First-principles data

hybrid DFT (HSE06) gives the (11-20) TlMgCsCl6 surface in P312, #149 (d_slab = 9.9 Å) a theoretical Eg (direct) of 3.180 eV. hybrid DFT (HSE06) gives silver-site lead in ZnAgRbSe2 in C2/m, #12 (site fraction 1/6) (remark: doubtful: it includes the strain energy of another functional's geometry) a substitution energy E_sub of 1.06 eV. DFT (r2SCAN) predicts that iron-site aluminum in IrFeV6 in Pm-3, #200 (site fraction 1/4) has a DOS within ~0.4 eV of EF of 0.793 states/eV per atom. hybrid DFT (HSE06) gives NaSi6 in Cmcm, #63 an atomic volume of 18.9 Å3/atom.